Computed values

According to r2SCAN, Ti₂MgO₄ (Fd3̄m, no. 227) (-1% [001] uniaxial strain) has a DOS near EF (about ±0.4 eV) of 0.588 states/eV per atom, a strain energy Es of 0.447 meV/atom and a σ_uniaxial (tensile > 0) of -1.295 GPa.

At the PBEsol level, Y2ScRh3Ni3In3 (Imm2) shows a DOS near EF (about ±0.4 eV) of 0.656 states/eV per atom, a shear modulus (VRH average) of 27.90 GPa, a Young's modulus E in the Hill approximation of 78.24 GPa, a highest zone-center phonon frequency of the computed cell of 235.8 cm⁻¹, a ΔE_mix vs. F4̄3m ScRhNiIn and F4̄3m YRhNiIn of 0.930 meV/atom and a Poisson's ratio νH in the Hill approximation of 0.402.